Simulation summary

Sn on Si's site next to Te on Si's site in diamond cubic Si in Fd-3m (charge +1, spin 1/2, about C3v symmetry, nucleus: Si with 4 Si at 2.35 to 2.36 Å, 5.74 Å from the atom with the most spin, mean of 3 alike) was studied in HSE06 hybrid DFT (remark: probably depends on the cell's size; the isotropic part lacks core polarization), where its isotropic ²⁹Si hyperfine coupling a equals -18.1 MHz and its axial ²⁹Si hyperfine coupling b (A∥ = a + 2b) equals -0.23 MHz. A Nb-on-Si substitution in 4H-SiC (4H polytype, charge -1, spin 1, on the quasi-cubic site of Si, about C3v symmetry, nucleus: Si with 4 C at 1.85 to 1.91 Å, 3.3 Å from the atom with the most spin, mean of 3 alike) was studied in PBEsol on HSE06 geometries (remark: the isotropic part lacks core polarization), where its isotropic ²⁹Si hyperfine coupling a equals -20.8 MHz and its axial ²⁹Si hyperfine coupling b (A∥ = a + 2b) equals -0.64 MHz. Within HSE06 hybrid DFT, an Os-on-Si substitution in alpha-quartz SiO<sub>2</sub> (charge +2, spin 1, about C2 symmetry, nucleus: Si with 4 O at 1.58 to 1.72 Å, 3.27 Å from the atom with the most spin, mean of 2 alike) (remark: the ground state is unsure; the isotropic part lacks core polarization) is found to have an isotropic ²⁹Si hyperfine coupling a of -3.91 MHz and an axial ²⁹Si hyperfine coupling b (A∥ = a + 2b) of -0.93 MHz. Within DD-PBE0 on HSE06 geometries, a complex of a vacancy on the Si sublattice and a Sn-on-Ge substitution in zincblende Si<sub>0.5</sub>Ge<sub>0.5</sub> (an ordered alloy, charge -1, spin 1/2, about Cs symmetry, nucleus: Si with 3 Ge at 2.39 to 2.45 Å and 1 Sn at 2.73 Å, 4.29 Å from the atom with the most spin, mean of 2 alike) (remark: sensitive to the k-mesh; the isotropic part lacks core polarization) is found to have an isotropic ²⁹Si hyperfine coupling a of -57.2 MHz and an axial ²⁹Si hyperfine coupling b (A∥ = a + 2b) of -8.54 MHz.